Calculated properties

r²SCAN+rVV10 predicts that Y$_4$Bi$_2$N (space group I4/mmm) has a volume of 25.2 Å³/atom.
r2SCAN meta-GGA predicts that ZrRuGa (space group P$\bar{6}$2m) has a volume of 16.5 Å³/atom.
r2SCAN meta-GGA gives Ce$_2$MgNi$_2$ (space group P4/mbm) a volume of 20.4 Å³/atom.
r2SCAN meta-GGA gives Sc$_5$Ir$_4$In (space group P4/mmm) a volume of 17.9 Å³/atom.
r²SCAN+rVV10 gives La$_5$Sb$_4$S (space group I4/m) a volume of 32.9 Å³/atom.
r²SCAN+rVV10 gives Na$_2$PHS$_4$ (space group Pmn2$_1$) a volume of 22.8 Å³/atom.
r2SCAN meta-GGA predicts that KLiPu2S4 (space group Cmcm) has a volume of 24.8 Å³/atom.
r2SCAN meta-GGA predicts that MgRh$_5$Ga$_4$ (space group P4/mmm) has a volume of 13.7 Å³/atom.
r2SCAN meta-GGA predicts that Si(CN$_2$)$_2$ (silicon dicarbodiimide) (space group Pn$\bar{3}$m) has a volume of 20.9 Å³/atom.
r2SCAN meta-GGA gives La2Ru3Ga9 (space group Cmcm) a volume of 17.6 Å³/atom.
r2SCAN meta-GGA gives RhPtAgSn (space group F$\bar{4}$3m) a volume of 16.4 Å³/atom.
r2SCAN meta-GGA gives Zr$_2$Ag$_3$Al$_2$ (space group Cmmm) a volume of 18.4 Å³/atom.